Calculated properties

CaAu5Si2 [Immm], -0.5% uniaxial strain along [010] / hybrid DFT (HSE06) / calculated energy gap: 0.0 eV
Ca2Co2SiN [#71] / MACE-MPA-0 (machine-learned potential) / formation energy per atom: -0.6 eV atom⁻¹
TaW2Pt [#225] / BEEF-vdW / calculated energy gap: 0.0 eV
V2WSi6 [#21], uniaxial ε_[001] = +2%, ε⊥ = 0 / DFT (LDA) / near-Fermi-level density of states (DOS, window half-width ≈ 0.2 eV): 0.514 states/eV per atom